scission of surface-bound CCC(C)O into surface-bound CCO and C2 on Mo(110) was studied in optB88-vdW//rev-vdW-DF2 (remark: not checked against measurements), where its reaction energy with each species adsorbed separately equals -0.85 eV. Within optB88-vdW//r2SCAN+rVV10, the reaction PC4H11O3* + PC4H10O3* → P2C8H19O5* + H2O* at a full inhibitor layer of butylphosphonic acid (bound by BuPO3H2 → PC4H10O3* + ½ H2; 5.7 per nm²) on bare Ru(0001) (1.57 nm² cell) (remark: r2SCAN+rVV10 missed its lab check on layers' densities and losses; other bonds change too; the products may lie far above their lowest places) is found to have a ΔE_rxn (adsorbed products) of 1.04 eV.